Simulation summary

monoclinic HfO2 (space group P21/c), Sn on Hf's site, charge +1, spin 1/2, about C1 symmetry, nucleus: O with 3 Hf at 2.04 to 2.20 Å, 2.65 Å from the atom with the most spin | HSE06 hybrid DFT | isotropic ¹⁷O HFCC: -14.4 MHz | axial component of the ¹⁷O hyperfine tensor, (A∥ − A_iso)/2: -14.5 MHz | ¹⁷O CQ: -1.97 MHz | EFG asymmetry parameter η: 0.78 | site spin magnetisation (Voronoi-cell integration): 0.084 electrons | atomic s spin population ρs (PAW sphere): 0.002 electrons
quartz (silicon dioxide) (space group P3221, No. 154), substitutional As on the Si site (As_Si), charge 0, spin 1/2, about C2 symmetry, nucleus: O with 2 Si at 1.61 to 1.62 Å, 4.17 Å from the atom with the most spin, mean of 2 alike | r2SCAN on HSE06 geometries (remark: this charge is never the stable one; in a test radical the isotropic part was over 25% off the all-electron value) | isotropic ¹⁷O HFCC: -4.55 MHz | axial component of the ¹⁷O hyperfine tensor, (A∥ − A_iso)/2: -3.05 MHz
beta-gallia, vacancy-vacancy pair (Vac_O–Vac_Ga), charge 0, spin 1/2, on the Ga site with 4 O at a mean 1.84 Å and the O site with 3 Ga at a mean 1.91 Å, about Cs symmetry, nucleus: O with 2 Ga at 1.96 to 1.98 Å, with the most spin | r2SCAN on HSE06 geometries (remark: in a test radical the isotropic part was over 25% off the all-electron value) | isotropic ¹⁷O HFCC: -103 MHz | axial component of the ¹⁷O hyperfine tensor, (A∥ − A_iso)/2: -130 MHz
sapphire (aluminium oxide), Cu interstitial (Cu_i), charge 0, spin 1/2, about C1 symmetry, nucleus: O with 4 Al at 1.80 to 2.21 Å and 1 Cu at 2.22 Å, 2.21 Å from the atom with the most spin | HSE06 hybrid DFT (remark: this charge is never the stable one) | isotropic ¹⁷O HFCC: -179 MHz | axial component of the ¹⁷O hyperfine tensor, (A∥ − A_iso)/2: -15.3 MHz | ¹⁷O CQ: 2.24 MHz | EFG asymmetry parameter η: 0.63 | site spin magnetisation (Voronoi-cell integration): 0.107 electrons | atomic s spin population ρs (PAW sphere): 0.019 electrons
IGZO (space group P2/m, No. 10), substitutional Cr on the Ga site (Cr_Ga), Ga and Zn ordered in rows, charge +2, spin 1/2, about Cs symmetry, nucleus: O with 1 Cr at 1.76 Å, 1 Ga at 2.02 Å and 1 Zn at 2.12 Å, 1.76 Å from the atom with the most spin, mean of 2 alike | HSE06 hybrid DFT | isotropic ¹⁷O HFCC: -2.67 MHz | axial component of the ¹⁷O hyperfine tensor, (A∥ − A_iso)/2: -11.3 MHz | ¹⁷O CQ: 5.92 MHz | EFG asymmetry parameter η: 0.42 | site spin magnetisation (Voronoi-cell integration): 0.025 electrons | Np↑ − Np↓ in the atom's PAW sphere: 0.013 electrons
sinoite (disilicon dinitride oxide), H-Al pair (H_i–Al_Si), charge -1, spin 1/2, about C1 symmetry, nucleus: O with 2 Si at 1.62 Å, 2.39 Å from the atom with the most spin | r2SCAN on HSE06 geometries (remark: this charge is never the stable one; in a test radical the isotropic part was over 25% off the all-electron value) | isotropic ¹⁷O HFCC: -24.6 MHz | axial component of the ¹⁷O hyperfine tensor, (A∥ − A_iso)/2: -5.45 MHz
hexagonal lanthanum(III) oxide (space group P-3m1, No. 164), vacancy-N pair (Vac_La–N_O), charge +1, spin 1/2, on the O site with 4 La at a mean 2.39 Å, about C1 symmetry, nucleus: O with 1 N at 1.36 Å and 3 La at 2.59 to 2.67 Å, 1.36 Å from the atom with the most spin | HSE06 hybrid DFT | isotropic ¹⁷O HFCC: -18.2 MHz | axial component of the ¹⁷O hyperfine tensor, (A∥ − A_iso)/2: -29.2 MHz | ¹⁷O CQ: -11.5 MHz | EFG asymmetry parameter η: 0.34 | site spin magnetisation (Voronoi-cell integration): 0.163 electrons | atomic s spin population ρs (PAW sphere): 0.003 electrons
hafnium orthosilicate (space group I41/amd, No. 141), H-vacancy pair (H_i–Vac_Hf), charge 0, spin 1/2, about C1 symmetry, nucleus: O with 1 Si at 1.63 Å and 2 Hf at 2.11 to 2.29 Å, 2.82 Å from the atom with the most spin | PBEsol on HSE06 geometries (remark: this charge is never the stable one) | isotropic ¹⁷O HFCC: -2.73 MHz | axial component of the ¹⁷O hyperfine tensor, (A∥ − A_iso)/2: -5.47 MHz | ¹⁷O CQ: 2.58 MHz | site spin magnetisation (Voronoi-cell integration): 0.033 electrons
wurtzite zinc(II) oxide, Zn-N pair (Zn_i–N_O), charge +2, spin 1/2, about C1 symmetry, nucleus: O with 4 Zn at 1.94 to 1.99 Å, 3.18 Å from the atom with the most spin | r2SCAN on HSE06 geometries (remark: in a test radical the isotropic part was over 25% off the all-electron value) | isotropic ¹⁷O HFCC: -10.9 MHz | axial component of the ¹⁷O hyperfine tensor, (A∥ − A_iso)/2: -9.43 MHz
ordered Hf0.5Zr0.5O2 (space group Pc, No. 7), substitutional La on the Hf site (La_Hf), polar orthorhombic phase, Hf and Zr in alternate (001) planes, charge +2, spin 3/2, about C1 symmetry, nucleus: O with 1 O at 2.08 Å, 1 Hf at 2.11 Å, 1 Zr at 2.11 Å and 1 La at 2.32 Å, 5.2 Å from the atom with the most spin | r2SCAN on HSE06 geometries (remark: a lower, rearranged state exists; the defect's images may have set the spin's place; in a test radical the isotropic part was over 25% off the all-electron value) | isotropic ¹⁷O HFCC: -27.4 MHz | axial component of the ¹⁷O hyperfine tensor, (A∥ − A_iso)/2: -26.8 MHz
anatase (titania), substitutional Cu on the Ti site (Cu_Ti), charge +1, spin 2, about Cs symmetry, nucleus: O with 3 Ti at 1.90 to 2.04 Å, 3.87 Å from the atom with the most spin, mean of 2 alike | HSE06 hybrid DFT (remark: a lower, rearranged state exists) | isotropic ¹⁷O HFCC: -2.97 MHz | axial component of the ¹⁷O hyperfine tensor, (A∥ − A_iso)/2: -2.02 MHz | ¹⁷O CQ: 1.45 MHz | EFG asymmetry parameter η: 0.53 | site spin magnetisation (Voronoi-cell integration): 0.051 electrons | atomic s spin population ρs (PAW sphere): 0.002 electrons
monoclinic ZrO2 (space group P21/c), vacancy of O next to a vacancy of O, charge +1, spin 1/2, on the O site with 4 Zr at a mean 2.21 Å and the O site with 3 Zr at a mean 2.09 Å, about C1 symmetry, nucleus: O with 4 Zr at 2.14 to 2.30 Å, 6.09 Å from the atom with the most spin | PBEsol on HSE06 geometries | isotropic ¹⁷O HFCC: -13.4 MHz | axial component of the ¹⁷O hyperfine tensor, (A∥ − A_iso)/2: -1.41 MHz | ¹⁷O CQ: -0.95 MHz | site spin magnetisation (Voronoi-cell integration): 0.011 electrons